Computed values

Q: What does rev-vdW-DF2 give for CO-covered Ru(0001) (surface cell area 1.02 nm²) (remark: the surface itself rearranges; at best metastable in rev-vdW-DF2; a forced packing, past saturation)?
A: The mean adsorption energy per adsorbate (negative if bound) (19.6 per nm²) is -0.40 eV.

Q: What does RPBE//rev-vdW-DF2 give for the ethylbenzene/Mo(111) adlayer system (1.55 nm² cell, PhEt: ethylbenzene) (remark: not checked against measurements)?
A: The mean adsorption energy per adsorbate (negative if bound) (0.6 per nm²) is -0.07 eV, the mean adsorption energy per adsorbate (negative if bound) (1.9 per nm²) is -0.22 eV, the mean adsorption energy per adsorbate (negative if bound) (2.6 per nm²) is 0.36 eV and the mean adsorption energy per adsorbate (negative if bound) (3.9 per nm²) is 0.70 eV.

Task: estimate the rev-vdW-DF2 result for AlF-covered Rh(111) (surface cell area 1.01 nm²) (remark: not checked against measurements).
Answer: mean adsorption energy per adsorbate (negative if bound) (1.0 per nm²) -3.17 eV, mean adsorption energy per adsorbate (negative if bound) (7.9 per nm²) -3.57 eV, mean adsorption energy per adsorbate (negative if bound) (8.9 per nm²) -3.50 eV, mean adsorption energy per adsorbate (negative if bound) (11.9 per nm²) -3.41 eV, mean adsorption energy per adsorbate (negative if bound) (13.9 per nm²) -3.16 eV and mean adsorption energy per adsorbate (negative if bound) (14.9 per nm²) -2.99 eV